[HISS] Cl on O's site in amorphous In-Ga-Zn oxide (In:Ga:Zn = 2:3:1), mean over sites (remark: a learned potential made the glass; not checked against measurements; some of its traps are shallow in r2SCAN, and may ionise in a larger cell): charge-state transition level (+/−) under the CBM = -0.28 eV
[r2SCAN on r2SCAN+rVV10 geometries] pristine (010) facet of Pnma NiSi (smallest lattice constant b), Cl atom (bonded to In, and to Ni of the surface) of intact adsorbed InCl3, adsorbed at an areal density of 0.89/nm² (remark: the thin slab distorts; the surface is metastable, as it has a lower form; partly dissociated, with a bond stretched by over 18%; at best metastable, as a reacted form is lower): initial-state Bader charge of Cl (no core hole) = -0.57 e, atoms-in-molecules (AIM) charge on Cl with the core vacancy present and its charge counted = -0.02 e, screening electrons gained by the adsorbate with the core hole (Bader count, which overstates charge transfer) = 0.62
[r2SCAN+rVV10] initially clean Au(111) after adsorption of 20.6 Cl atoms per nm², removal of one surface atom as AuCl(g), A = 0.87 nm² per surface cell (remark: not checked against measurements; a lower structure may exist; a rebuilt layer, which a real surface needn't reach; an upper bound): energy required for removal at the least strongly held site found, any ligands being taken from the surface = 3.55 eV
[r2SCAN on r2SCAN+rVV10 geometries] bare a-HfO2, surface Hf atom (bonded to 5 O, and to O of the adsorbate; 1.9 Å below the adsorbate-free surface's top heavy atom) beside reacted H2O (split into OH (on Hf) and H (on O)), adsorbed at an areal density of 0.84/nm² (remark: one small patch, and a learned potential made the glass; other products may be lower): initial-state Bader charge of Hf (no core hole) = 2.61 e, atoms-in-molecules (AIM) charge on Hf with the core vacancy present and its charge counted = 2.76 e
[r2SCAN+rVV10] Lu-substituted polar orthorhombic Hf0.5Zr0.5O2 with Lu on 6.25% of cation sites and 1.56% of the O sites vacant to compensate it, (001) epitaxial film, -2% biaxial strain, alloy modeled by one Hf15Zr15Lu2O63 SQS, polarization reversal of 32 formula units along the lowest path found without constraints (remark: not checked against measurements; the path passes a structure below both polar states): ferroelectric switching barrier = 29.2 meV per formula unit
[PBEsol] 8-formula-unit SrZrO3 perovskite supercell with 1 Nb substituted for Zr and 1 N for O, stress-free P1 cell, most stable ordering found, pseudocubic frame with a ≤ b ≤ c (remark: not checked against measurements): a-axis lattice constant = 4.067 angstrom, cell parameter along the b axis = 4.075 angstrom, unit-cell dimension c = 4.105 angstrom, volume per f.u. = 68.03 Å³, mean interoctahedral B–X–B bond angle = 155.9 °, greatest deviation of any interaxial angle from 90° = 0.4 °
[r2SCAN] Rh interstitial in a-Hf2Si2O5N2, total cell charge 0, mean over cells of the lowest-energy site (remark: not checked against measurements; a learned potential made the glass): solution energy with bulk rhodium as the reference state = 2.04 eV, dissolution energy with respect to a free Rh atom = -3.36 eV
[r2SCAN] hexagonal gallium nitride, Ta_i defect, spin-polarized, total moment 1 μB at charge state +4 and 0 μB at charge state +3, not the lowest-energy structure but a metastable one at charge state +3 (remark: the same atoms are lower as another defect; such values missed their lab check): photoluminescence linewidth at 0 K for recombination of a conduction-band electron with the defect in charge state +4 = 0.32 eV
[rev-vdW-DF2] SiH3SiH2 adsorption on CoSi(100) terminated by both Co and Si, bearing 1.9 preadsorbed ethylcyclopentadienyl ligands per nm², lateral cell area: 1.56 nm² (remark: this method missed its lab check on clean surfaces): E_form using SiH4 gas and H2 gas as references = -2.45 eV
[LDA] La,Nb-codoped polar orthorhombic ZrO2 (Pca2₁) with 6.25% La and 6.25% Nb on the cation sites, ε = 0% (biaxial), (001) film, Zr28La2Nb2O64 SQS supercell, uniform P reversal, spacer and polar layers trading places (remark: the same calculation in r2SCAN+rVV10 missed its lab check; real films switch at far lower fields): intrinsic coercive field for forward switching, from the steepest slope of the energy path = 6.4 MV/cm, backward intrinsic coercive field (maximum-slope estimate from the switching path) = 7.3 MV/cm
[TASK on r2SCAN geometries] Si-substituted GaAlAs2 (P-4m2, 3.12% of Al atoms replaced, dopant density 3.4×10²⁰ cm⁻³), ordered alloy, periodic dopants in charge state q = 0, undoped lattice parameters from r2SCAN, w/o SOC (remark: the same calculation in HSE06 missed its lab check): free-carrier optical mass for light polarised along c (rigid-band host, equal electron concentration) = 0.320 m_0, Drude effective mass transverse to the c axis of the dopant-free host with the same number of electrons in rigid bands = 0.265 m_0
[HSE06] zinc blende ZnTe, Nb_Zn defect (remark: a charge may not be stable; a further charge may be stable): q_min (lowest stable charge state) = -2 e
[r2SCAN] interstitial H near the interface of HfO2 on Si(001), 0.8 Å into the amorphous HfO2 from interface 2, the lower (001) face of Si against HfO2, bonded to 1 O at charge +1, bonded to 2 Hf at charge -1 (remark: one site in one model; one charge is only metastable; its rebonding leaves an atom further out short of a bond; the same calculation in HSE06 missed its lab check): +1/0 trap level above the silicon valence band edge = 1.65 eV
[r2SCAN] a-In-Zn-O (cation ratio In:Zn = 2:1), O atom (bonded to 4 In; 2.79 Å from the defect) at an O vacancy holding one H (charge -1; as H on metal; the missing O was bonded to 3 In; nearest metals In at 1.8 Å, In at 2.1 Å, In at 2.7 Å, In at 3.5 Å and In at 3.6 Å) (remark: such values missed their lab check; a learned potential made the glass; it may ionize in a larger cell; metals trap two of the electrons, and in HSE06 such forms are almost never as stable as charge +1): C_Q (e²qQ/h) of ¹⁷O = -1.19 MHz, EFG asymmetry parameter η = 0.72
[PBE0-D3(BJ) on r2SCAN+rVV10 geometries] glassy Zn2SiO4, reaction Si-O + HCl → Si-Cl + H-O of one molecule with one Si-O bond, at one 1.66 Å bond picked for a low transition state and for a low product, with the attacked Si bonded to 4 O, and the leaving O to 1 Si and 2 Zn at angles of 125° and 130° to the bond (remark: a learned potential made the glass): calculated Eg (Γ point, unreacted cell without the molecule) = 4.85 eV
[r2SCAN-D4//ωB97X-D3(BJ)] the gas-phase abstraction ZrCl4 + GeH3 → ZrCl3 + GeH3Cl (remark: the same calculation in ωB97M-V missed its lab check on transition metals' reaction enthalpies): enthalpy of reaction at 298 K = 80.5 kJ mol⁻¹
[PBEsol on r2SCAN+rVV10 geometries] a shorted capacitor of wurtzite Al0.67Sc0.33N (0001) between Mo(110) electrodes, 8 cation planes thick, ordered alloy with zigzag chains of the rarer cation, bcc Mo strained to fit the film, abrupt single-domain model, with 1/3 N added for each outermost cation at its top interface, polarized away from the top interface (remark: the same calculation in HSE06 missed its lab check; an electrode reconstructed): n-type SBH (polarization away from the interface) = 0.93 eV, electron barrier Φe at the interface with positive bound polarization charge = 1.16 eV, depth of the valence-band maximum below the electrode Fermi level (P away from the interface) = 1.91 eV, p-type Schottky barrier with polarisation pointing towards the interface = 1.68 eV
[r2SCAN with a full core hole] a-InGaZnO (In:Ga:Zn = 3:2:1), O atom (neighbours Ga at 1.79 Å (which has 4 O), Zn at 1.99 Å (5 O), In at 2.17 Å (6 O); 3.92 Å from the defect) at an O vacancy (charge 0; the missing O was bonded to 2 In, 1 Ga and 1 Zn; nearest metals In at 1.7 Å, Ga at 1.8 Å, Zn at 2.2 Å, In at 2.4 Å and In at 3.4 Å) (remark: such values missed their lab check; a learned potential made the glass): chemical shift of the O K absorption edge onset vs. the same atom with the defect absent = -0.42 eV, shift in the center of gravity of the O K-edge absorption relative to the same atom without the defect = 0.12 eV
[harmonic transition-state theory on optB88-vdW//rev-vdW-DF2] cyclo[C(CH2CH2)CHCHCHCH](ads) + O(ads) → cyclo[C(CH2CH)CHCHCHCH](ads) + OH(ads) on Ir(100) (remark: the same calculation in rev-vdW-DF2 missed its lab check on barriers; a lower minimum lies just before the saddle): log10(kf/s⁻¹) at 200 °C, per site at unit coverages = 5.9, log10(kf/s⁻¹) at 300 °C, per site at unit coverages = 7.1, log10(kf/s⁻¹) at 400 °C, per site at unit coverages = 7.9
[RPBE on rescaled PBEsol geometries] cubic aluminum (space group Fm-3m), adsorbed N* on the (111) facet, (1×1) (332) vicinal, B step (close-packed, triangular microfacet), w = 13.1 Å, step-site N with 2 + 1 + 1 Al neighbours (foot + terrace + edge), N spacing along the step 8.5 Å (remark: not checked against measurements): energy relative to the most stable terrace site = -0.04 eV
[optB88-vdW//rev-vdW-DF2] the reaction chd* → cyclo[CH2CHCHCHCHCH]* + H* on Rh(111) precovered with 1.3 hfac per nm², 1.57 nm² cell, chd: 1,3-cyclohexadiene, hfac: hexafluoroacetylacetonate (remark: the same calculation in rev-vdW-DF2 missed its lab check on clean surfaces' barriers; the clean surface's cell may differ in width; the clean surface's value is doubtful): change in apparent activation energy relative to the clean surface, both measured from the gas phase = -0.28 eV
[PBEsol on r2SCAN+rVV10 geometries] metal-ferroelectric-metal stack of (001)-oriented Pca2_1 HfO2 and Si-terminated CoSi2(001) at zero bias, 8-cation-layer film, CaF2-type CoSi2 electrodes strained to the film's lattice, monodomain, sharp interfaces, polarization referenced to the cubic fluorite phase (remark: the same calculation in r2SCAN+rVV10 missed its lab check; the electrode is strained by up to 5.6%; includes any change in the interface's bonding): ΔΦB for electrons (P away from electrode − P toward electrode) = 0.01 eV
[TASK] N vacancy with added 2 H near the interface of pseudomorphic Al0.25Ga0.75N on GaN(0001), depth 1.6 Å in the GaN, Ga-polar (0001) face against Al0.25Ga0.75N, interface 1 (remark: one site in one model; the passivant doesn't stay bonded at the defect; its depth differs with its charge; the same calculation in HSE06 missed its lab check): +3/+1 CTL relative to the GaN VBM = 0.51 eV
[RPBE + transition-state theory with a kT/h prefactor] O vacancy near the interface of Al-doped HfO2/SiO2 on Si(001), 0.8 Å into the amorphous SiO2 from interface 2, the first interface of SiO2 with HfO2, total charge 0, reaction: Si-Si + a free H atom → Si• + H-Si, or a bridge of H (remark: one path at one site in one model; may include a change elsewhere in the stack; not checked against measurements): decadic logarithm of the ZPVE-corrected rate constant of the reverse reaction in s⁻¹ at 125 °C = 5.2, decadic logarithm of the ZPVE-corrected rate constant of the reverse reaction in s⁻¹ at 400 °C = 8.6